When Si on the As site (SiAs) (next to 1 B) in In3B2P2As3 in Cm, monoclinic (1 in 9) is calculated with r2SCAN+D3(BJ)-ATM, the substitution energy is 0.95 eV.
We ran r2SCAN+rVV10 on Pb on the Sb site (PbSb) in La3Co3Sb in P6_3/m, hexagonal (1 in 4) (remark: doubtful: the cells may differ in a second way, such as a distortion that only some of them made, so their differences needn't come from the stated change) and found that its substitution energy is 1.02 eV.
When Cd on the Mg site (CdMg) (site 1 of 2) in Mg2La in P6_3/mmc, hexagonal (1 in 24) is calculated with DFT (r2SCAN), the substitution energy is -0.46 eV.
We ran hybrid DFT (HSE06) on Sb on the Si site (SbSi) (site 4 of 4) in Ti4RuNi3Si4 in Pm, monoclinic (1 in 8) and found that its substitution energy is 0.97 eV.
We ran PET-OMat-S (machine-learned potential) on Re on the Ge site (ReGe) (site 2 of 2) in hexagonal FeGe in P6/mmm, hexagonal (1 in 18) and found that its substitution energy is 1.86 eV.
We ran SevenNet-l3i5 (machine-learned potential) on Ir on the In site (IrIn) in chalcopyrite AgInS2 in I-42d, tetragonal (1 in 8) and found that its substitution energy is 2.69 eV.
When In on the Al site (InAl) in Ga2AlN2As in Imm2, orthorhombic (1 in 5) is calculated with optB86b-vdW (remark: doubtful: it includes the strain energy of another functional's geometry), the substitution energy is 1.73 eV.
When W on the Co site (WCo) in Co3Si in P6_3/mmc, hexagonal (1 in 18) is calculated with r2SCAN+rVV10, the substitution energy is 0.49 eV.
We ran MS-B86bl on Fe on the Ni site (FeNi) (site 2 of 2) in Sc4CoNi3 in P4/mmm, tetragonal (1 in 12) (remark: doubtful: it includes the strain energy of another functional's geometry) and found that its substitution energy is 0.84 eV.
When S on the N site (SN) (site 5 of 7) in InGa2Al4N7 in R3m, rhombohedral (1 in 21) is calculated with r2SCAN+D3(BJ)-ATM, the substitution energy is 2.51 eV.
When P on the Te site (PTe) in Hf6NiTe2 in P31m, trigonal (1 in 6) is calculated with hybrid DFT (HSE06), the substitution energy is -1.27 eV.
When Ag on the Cu site (AgCu) in Li5CuO4 in C2/m, monoclinic (1 in 7) is calculated with DFT (r2SCAN), the substitution energy is 1.29 eV.
We ran DFT (r2SCAN) on Pb on the Al site (PbAl) (8-fold site) in HfNi4Al3 in R-3m, rhombohedral (1 in 12) and found that its substitution energy is 2.76 eV.
We ran MS1 on Ge on the P site (GeP) in CsRbCd2P2 in P-3m1, trigonal (1 in 8) (remark: doubtful: it includes the strain energy of another functional's geometry) and found that its substitution energy is 1.32 eV.
We ran DFT (PBEsol) on Zn substituting for Al (site 3 of 4) in Ti2TaAl9 in P-1 (1 in 18) and found that its substitution energy is 0.46 eV.
When Hg on the Cd site (HgCd) (site 1 of 3) in Cd3SbBr3 in Pm, monoclinic (1 in 12) is calculated with MACE-MPA-0+D3(BJ) (machine-learned potential), the substitution energy is 0.44 eV.
When Mn substituting for In in Nb3In in Pm-3n (1 in 8) is calculated with DFT (r2SCAN) (remark: doubtful: a missing or small moment may come from starting with too little spin, or none), the substitution energy is 0.56 eV.
When Sn substituting for In (site 3 of 5) in In5P2Sb3 in Cm (1 in 15) is calculated with DFT (PBEsol) (remark: doubtful), the substitution energy is 0.67 eV.
When Au on the Si site (AuSi) in Cu2HgSiS4 in Pmn2_1, orthorhombic (1 in 4) is calculated with hybrid DFT (HSE06) (remark: doubtful: the run may have ended in a false, metastable or unconverged electronic or spin state), the substitution energy is 4.67 eV.
We ran r2SCAN+SOC on Zr on the Sc site (ZrSc) (site 1 of 3) in MgSc3Pt2 in Pmc2_1, orthorhombic (1 in 12) and found that its substitution energy is 0.36 eV.
We ran DFT (PBEsol) on Ni substituting for Mn (next to 2 Ir and 10 Mn) in Mn5Ir in P-62m (1 in 30) and found that its substitution energy is 0.15 eV.
We ran BEEF-vdW on Sn substituting for In in Rh2InSi in P4/mmm (1 in 8) (remark: doubtful: it includes the strain energy of another functional's geometry) and found that its substitution energy is 0.41 eV.
When As on the Sn site (AsSn) (site 2 of 4) in La3Ru2Sn7 in P2/m, monoclinic (1 in 14) is calculated with DFT (PBEsol), the substitution energy is -0.38 eV.
When Ge on the Si site (GeSi) in WMn2Si in P4/mmm, tetragonal (1 in 8) is calculated with MS-B86bl, the substitution energy is 0.79 eV.
We ran r2SCAN+D3(BJ) on Cd on the Nb site (CdNb) (site 1 of 2) in triclinic NbS3 (1 in 8) and found that its substitution energy is 3.35 eV.
We ran r2SCAN+SOC on W on the Zr site (WZr) in ZrSi2 in C2/c, monoclinic (1 in 10) (remark: doubtful: it includes the strain energy of another functional's geometry) and found that its substitution energy is 2.97 eV.
We ran hybrid DFT (HSE06) on As on the Te site (AsTe) (site 1 of 2) in NbW3Se6Te2 in P3m1, trigonal (1 in 6) (remark: doubtful: it includes the strain energy of another functional's geometry) and found that its substitution energy is 0.79 eV.
We ran DFT (r2SCAN) on Ti on the Zr site (TiZr) (8-fold site) in Zr5GaSn3 in P6_3/mcm, hexagonal (1 in 20) and found that its substitution energy is 0.43 eV.
When Be substituting for Ir in NbIr in P4/mmm (1 in 16) is calculated with hybrid DFT (HSE06) (remark: doubtful: it includes the strain energy of another functional's geometry), the substitution energy is 1.28 eV.
When Ga on the Cu site (GaCu) in infinite-layer SrCuO2 in P4/mmm, tetragonal (1 in 8) is calculated with r2SCAN-L (remark: doubtful: it includes the strain energy of another functional's geometry), the substitution energy is -1.64 eV.
When Ta on the Nb site (Ta_Nb) (6-fold site) in Nb2V2C3 in R3m, rhombohedral (1 in 8) is calculated with DFT (r2SCAN), the substitution energy is -0.13 eV.
We ran hybrid DFT (HSE06) on Pd substituting for Cu in Cu2CdGeTe4 in I-42m (1 in 8) (remark: doubtful: it includes the strain energy of another functional's geometry) and found that its substitution energy is 0.48 eV.